Calculated properties

C₈NbSi₄Ta₃ (space group #156); DFT (PBE); density of states within about 0.4 eV of the Fermi level 0.245 states/eV per atom
CoPtSi₂, thin film exposing the (010) face, about 12 Å thick (on the ordered crystal's own axes), with Ir for the outermost Pt; vdW-DF-cx; work function 5.04 eV
N₆Ti₅Zr (space group #12); DFT (LDA); density of states within about 0.4 eV of the Fermi level 0.393 states/eV per atom
(11-20) CdS₂Zn surface (space group #156), 3.9 Å film; WC; calculated smallest direct gap 2.989 eV
α-Fe, substitutional Nb, 1 in 32; DFT (PBEsol); lattice constant a 2.805 Å; mean distance from the doped site to its 8 nearest neighbours 2.484 Å; change in volume per atom 2.080 %
Li4NH (space group I41/a), (001) surface, 12.3 Å film; DFT (r2SCAN); calculated band gap 1.26 eV
GaAlO3 (space group R32), neutral Al vacancy, 40-atom cell, from the pure elements; r2SCAN+D4 (remark: doubtful: it includes the strain energy of another functional's geometry); formation energy 13.11 eV
HgI₆PdRb₂ (space group #139); DFT (PBE); volume 43.6 Å³ per atom
cubic Ag2O (space group Pn-3m), (111) surface, 8.2 Å film; DFT (PBEsol); electron affinity 4.56 eV
(100) tetragonal O₂Zr surface, 9.0 Å film; revTPSS; electron affinity 1.91 eV; vs lab value: O2Zr (phase not stated): electron affinity = 2.07 eV
(11-20) AlTi surface (space group #187), 7.2 Å film; EAM (force field); surface energy 1.26 J/m²
LiZnN (space group F-43m), (110) surface, 8.6 Å film; PBE+D3(BJ); electron affinity 3.19 eV
(10-10) OZn surface, 5.6 Å film; DFT (PBEsol); mean distance to the nearest neighbour 1.871 Å; distance between the film's outermost nuclei 3.808 Å; shortest distance between two atoms 1.849 Å
LuO₇ScSi₂ (space group #5), substitutional F on the O site (site 3 of 4), 1 in 21; revPBE; net spin moment of the cell 1 μB; largest spin moment on one atom 0.312 μB
Ge₄STe₃, freestanding sheet; DFT (PBEsol); electron affinity 3.50 eV
Ir₂TiZn (space group #225); WC; density of states within about 0.4 eV of the Fermi level 0.154 states/eV per atom